DFT results

Calculations on InF3 (R-3c) with r²SCAN yield a shear modulus of 22 GPa and a Young's modulus of 49 GPa.

Calculations on Zr5TaN6 (C2/m) with r²SCAN yield a shear modulus of 155 GPa and a Young's modulus of 392 GPa.

With r²SCAN, we obtain for AsHS2 (Cc) a shear modulus of 5 GPa and a Young's modulus of 13 GPa.

Calculations on tetragonal Mg4MnSe5 (I-4, No. 82) with r2SCAN+rVV10 yield a shear modulus of 16 GPa and a Young's modulus of 45 GPa.

With r²SCAN, we obtain for monoclinic YTa3O9 (P21/m, No. 11) a shear modulus of 93 GPa and a Young's modulus of 231 GPa.

With PBEsol, we obtain for orthorhombic MoCoB2 (Pnma, No. 62) a shear modulus of 166 GPa and a Young's modulus of 424 GPa.

With PBEsol, we obtain for cubic Pt3Bi2S2 (I213, No. 199) a shear modulus of 11 GPa and a Young's modulus of 32 GPa.

With r²SCAN, we obtain for cubic Pt2Sc2O7 (Fd-3m, No. 227) a shear modulus of 116 GPa and a Young's modulus of 296 GPa.

Calculations on orthorhombic Na3CuTe2 (Pnma, No. 62) with r2SCAN+rVV10 yield a shear modulus of 11 GPa and a Young's modulus of 29 GPa.

Calculations on NaAu3O4 (P21/c) with r²SCAN yield a shear modulus of 26 GPa and a Young's modulus of 71 GPa.

With r²SCAN, we obtain for WC-type ZrSe a shear modulus of 78 GPa and a Young's modulus of 193 GPa.

Calculations on matlockite-type SrClF (P4/nmm) with r²SCAN yield a shear modulus of 28 GPa and a Young's modulus of 71 GPa.